Relaxed structures from a DFT study of Al on Y's site next to Al on Y's site in Y2O3 (Ia-3)

They can include metastable forms, forms that only their symmetry keeps from distorting, and reference structures, such as a clean host or a free molecule. Many lattices were held, and may come from another functional. Learned potentials proposed many of the starting structures, and made any amorphous part.

A supercell with the defect (2 Al, 48 O and 30 Y atoms), relaxed in r2SCAN:
80
Lattice="0 10.6089 0 0 0 -10.6089 -10.6089 0 0" pbc="T T T"
Y -2.565 2.23 -10.575
Y -5.318 5.33 -10.602
Al -0.272 10.363 -10.474
O -6.782 1.393 -9.56
O -3.774 3.916 -9.565
O -9.121 6.734 -9.566
O -1.494 9.257 -9.639
O -0.856 1.254 -9.3
O -9.547 3.783 -9.269
O -6.438 9.133 -9.289
O -4.261 6.819 -9.232
O -9.409 9.751 -9.197
O -3.907 1.023 -9.119
O -6.676 4.264 -9.122
O -1.375 6.369 -9.119
Y -5.287 2.662 -8.299
Y -10.603 7.976 -8.318
Y -7.662 0.03 -7.994
Y -8.293 5.33 -7.968
Y -2.982 5.309 -7.951
Y -2.286 10.577 -7.939
Y -10.573 2.616 -7.646
Y -5.34 7.966 -7.634
O -9.22 1.039 -6.8
O -1.353 4.253 -6.799
O -6.7 6.377 -6.765
O -3.95 9.554 -6.798
O -6.343 1.494 -6.676
O -4.245 3.812 -6.675
O -1.04 9.107 -6.68
O -9.55 6.862 -6.646
O -1.487 1.367 -6.374
O -9.103 3.95 -6.384
O -3.824 6.689 -6.353
O -6.847 9.253 -6.372
Y -10.564 0.045 -5.261
Y -7.985 2.326 -5.303
Y -2.626 2.989 -5.29
Y -10.599 5.319 -5.264
Y -5.302 5.301 -5.299
Y -2.643 8.287 -5.291
Y -5.323 10.599 -5.304
Y -7.948 7.678 -5.236
O -3.824 1.36 -4.236
O -6.8 3.917 -4.241
O -1.489 6.695 -4.231
O -9.718 1.676 -4.125
O -1.044 3.807 -3.891
O -6.348 6.799 -3.928
O -4.248 9.121 -3.903
O -8.882 9.483 -3.85
O -6.783 0.959 -3.764
O -3.937 4.236 -3.8
O -9.235 6.458 -3.756
O -1.352 9.585 -3.821
Y -5.318 2.644 -2.982
Y -10.603 8.081 -2.86
Al -7.987 0.084 -2.699
Y -7.628 5.319 -2.639
Y -2.286 5.264 -2.64
Y -2.965 10.581 -2.615
Y -10.51 2.492 -2.288
Y -5.362 7.974 -2.306
O -6.87 9.675 -1.632
O -8.648 1.332 -1.548
O -9.229 4.219 -1.507
O -3.953 6.364 -1.508
O -4.19 1.497 -1.373
O -6.32 3.844 -1.375
O -1.06 6.745 -1.378
O -1.218 0.792 -1.261
O -1.451 3.832 -1.031
O -6.86 6.751 -1.047
O -10.023 9.208 -1.049
O -3.892 9.233 -1.036
Y -7.928 2.933 -0.079
Y -8.128 8.451 -0.069
Y -5.342 0.031 -0.016
Y -10.6 5.275 -0.013
Y -2.661 7.602 -0.025

A supercell with the defect (2 Al, 48 O and 30 Y atoms), relaxed in HSE06:
80
Lattice="0 10.6089 0 0 0 -10.6089 -10.6089 0 0" pbc="T T T"
Y -2.565 2.225 -10.581
Y -5.316 5.329 -10.603
Al -0.283 10.356 -10.474
O -6.78 1.394 -9.559
O -3.777 3.917 -9.564
O -9.127 6.731 -9.563
O -1.499 9.254 -9.629
O -0.864 1.255 -9.296
O -9.546 3.781 -9.267
O -6.437 9.141 -9.283
O -4.26 6.816 -9.232
O -9.4 9.737 -9.189
O -3.906 1.027 -9.121
O -6.674 4.264 -9.126
O -1.378 6.368 -9.124
Y -5.286 2.663 -8.302
Y -10.606 7.972 -8.318
Y -7.657 0.032 -7.99
Y -8.295 5.328 -7.969
Y -2.986 5.307 -7.953
Y -2.283 10.579 -7.936
Y -10.57 2.616 -7.641
Y -5.337 7.965 -7.629
O -9.219 1.04 -6.796
O -1.356 4.253 -6.799
O -6.699 6.376 -6.764
O -3.948 9.555 -6.795
O -6.346 1.493 -6.676
O -4.244 3.814 -6.676
O -1.044 9.11 -6.68
O -9.548 6.859 -6.649
O -1.483 1.369 -6.375
O -9.104 3.95 -6.385
O -3.827 6.689 -6.356
O -6.842 9.25 -6.37
Y -10.569 0.052 -5.259
Y -7.988 2.325 -5.301
Y -2.625 2.994 -5.292
Y -10.601 5.323 -5.267
Y -5.301 5.301 -5.3
Y -2.642 8.289 -5.291
Y -5.322 10.6 -5.305
Y -7.942 7.67 -5.24
O -3.826 1.362 -4.237
O -6.795 3.918 -4.241
O -1.486 6.695 -4.234
O -9.725 1.679 -4.129
O -1.047 3.817 -3.897
O -6.348 6.797 -3.929
O -4.249 9.122 -3.904
O -6.78 0.966 -3.766
O -3.933 4.236 -3.804
O -9.232 6.461 -3.76
O -8.888 9.486 -3.849
O -1.356 9.581 -3.82
Y -5.314 2.649 -2.986
Y -10.604 8.083 -2.86
Al -7.986 0.088 -2.699
Y -7.625 5.321 -2.64
Y -2.278 5.264 -2.644
Y -2.976 10.577 -2.618
Y -10.503 2.496 -2.291
Y -5.364 7.972 -2.303
O -8.647 1.344 -1.556
O -6.876 9.672 -1.624
O -9.226 4.221 -1.503
O -3.949 6.364 -1.504
O -4.193 1.492 -1.375
O -6.322 3.849 -1.377
O -1.06 6.737 -1.38
O -1.228 0.796 -1.264
O -6.856 6.752 -1.051
O -1.445 3.825 -1.034
O -10.026 9.202 -1.043
O -3.899 9.23 -1.04
Y -7.922 2.938 -0.081
Y -8.13 8.454 -0.06
Y -5.34 0.032 -0.011
Y -10.6 5.27 -0.012
Y -2.662 7.595 -0.027

A supercell with the defect (2 Al, 48 O and 30 Y atoms), relaxed in PBEsol:
80
Lattice="0 10.6089 0 0 0 -10.6089 -10.6089 0 0" pbc="T T T"
Y -2.569 2.226 -10.581
Y -5.317 5.328 -10.603
Al -0.269 10.364 -10.478
O -6.777 1.395 -9.555
O -3.785 3.915 -9.563
O -9.131 6.731 -9.563
O -1.493 9.25 -9.63
O -0.871 1.26 -9.292
O -9.546 3.791 -9.263
O -6.438 9.142 -9.285
O -4.262 6.81 -9.23
O -9.398 9.73 -9.186
O -3.907 1.026 -9.126
O -6.678 4.262 -9.128
O -1.382 6.369 -9.126
Y -5.288 2.662 -8.305
Y -10.607 7.971 -8.32
Y -7.652 0.03 -7.989
Y -8.301 5.328 -7.968
Y -2.992 5.308 -7.952
Y -2.281 10.58 -7.936
Y -10.574 2.621 -7.637
Y -5.337 7.965 -7.626
O -9.219 1.044 -6.795
O -1.36 4.253 -6.792
O -6.702 6.379 -6.761
O -3.946 9.553 -6.791
O -6.346 1.488 -6.677
O -4.245 3.817 -6.676
O -9.549 6.851 -6.651
O -1.045 9.115 -6.681
O -1.477 1.37 -6.372
O -9.112 3.947 -6.385
O -3.832 6.691 -6.356
O -6.834 9.249 -6.374
Y -10.566 0.049 -5.261
Y -7.983 2.323 -5.305
Y -2.627 2.997 -5.291
Y -10.601 5.322 -5.267
Y -5.302 5.302 -5.3
Y -2.642 8.294 -5.291
Y -5.321 10.599 -5.304
Y -7.944 7.667 -5.243
O -3.829 1.362 -4.236
O -6.791 3.917 -4.239
O -1.482 6.697 -4.229
O -9.7 1.662 -4.11
O -1.042 3.814 -3.895
O -6.35 6.794 -3.927
O -4.245 9.126 -3.903
O -8.894 9.469 -3.866
O -6.778 0.968 -3.771
O -3.932 4.235 -3.808
O -9.231 6.456 -3.766
O -1.355 9.581 -3.824
Y -5.314 2.647 -2.989
Y -10.602 8.077 -2.871
Al -8.006 0.089 -2.701
Y -7.622 5.319 -2.64
Y -2.278 5.267 -2.642
Y -2.975 10.578 -2.619
Y -10.506 2.502 -2.283
Y -5.362 7.973 -2.301
O -6.87 9.669 -1.624
O -8.655 1.351 -1.533
O -9.227 4.222 -1.497
O -3.95 6.365 -1.501
O -4.187 1.49 -1.376
O -6.324 3.848 -1.378
O -1.063 6.744 -1.38
O -1.223 0.806 -1.269
O -10.002 9.207 -1.06
O -1.448 3.835 -1.035
O -6.851 6.748 -1.05
O -3.896 9.231 -1.041
Y -7.924 2.945 -0.074
Y -8.123 8.449 -0.061
Y -5.342 0.032 -0.015
Y -10.603 5.275 -0.011
Y -2.664 7.594 -0.025

A supercell with the defect (2 Al, 48 O and 30 Y atoms), relaxed in RPBE:
80
Lattice="0 10.6089 0 0 0 -10.6089 -10.6089 0 0" pbc="T T T"
Y -2.567 2.234 -10.574
Y -5.32 5.327 -10.601
Al -0.257 10.376 -10.483
O -6.789 1.39 -9.559
O -3.769 3.919 -9.57
O -9.115 6.732 -9.57
O -1.497 9.263 -9.645
O -0.848 1.276 -9.306
O -9.553 3.778 -9.27
O -6.432 9.126 -9.291
O -4.266 6.824 -9.234
O -9.402 9.756 -9.192
O -3.91 1.019 -9.113
O -6.675 4.268 -9.111
O -1.374 6.368 -9.112
Y -5.287 2.662 -8.297
Y -10.601 7.977 -8.319
Y -7.661 0.028 -7.993
Y -8.293 5.332 -7.967
Y -2.983 5.309 -7.951
Y -2.284 10.579 -7.939
Y -10.574 2.619 -7.645
Y -5.341 7.966 -7.634
O -9.221 1.035 -6.803
O -1.352 4.259 -6.806
O -6.698 6.374 -6.772
O -3.951 9.561 -6.806
O -6.337 1.501 -6.67
O -4.249 3.805 -6.671
O -1.035 9.103 -6.679
O -9.556 6.873 -6.642
O -1.49 1.364 -6.369
O -9.098 3.954 -6.378
O -6.853 9.256 -6.369
O -3.82 6.687 -6.35
Y -10.56 0.039 -5.261
Y -7.981 2.326 -5.301
Y -2.626 2.989 -5.29
Y -10.599 5.32 -5.264
Y -5.303 5.302 -5.299
Y -2.643 8.287 -5.292
Y -5.322 10.599 -5.302
Y -7.95 7.681 -5.234
O -3.814 1.357 -4.24
O -6.805 3.922 -4.243
O -1.495 6.69 -4.237
O -9.703 1.66 -4.108
O -1.037 3.798 -3.893
O -6.344 6.806 -3.931
O -4.251 9.113 -3.906
O -8.88 9.469 -3.871
O -6.776 0.964 -3.755
O -3.938 4.241 -3.793
O -1.35 9.588 -3.817
O -9.238 6.452 -3.748
Y -5.316 2.644 -2.981
Y -10.601 8.079 -2.864
Al -8.009 0.084 -2.696
Y -7.63 5.317 -2.637
Y -2.286 5.264 -2.64
Y -2.963 10.582 -2.616
Y -10.515 2.492 -2.284
Y -5.362 7.973 -2.306
O -6.864 9.67 -1.634
O -8.667 1.324 -1.512
O -9.235 4.223 -1.512
O -3.954 6.358 -1.513
O -4.191 1.505 -1.371
O -6.32 3.831 -1.369
O -1.055 6.755 -1.377
O -1.218 0.799 -1.281
O -9.997 9.215 -1.069
O -1.461 3.84 -1.026
O -6.866 6.744 -1.04
O -3.884 9.235 -1.033
Y -7.936 2.929 -0.074
Y -8.12 8.448 -0.071
Y -5.342 0.032 -0.017
Y -10.601 5.276 -0.011
Y -2.662 7.602 -0.025
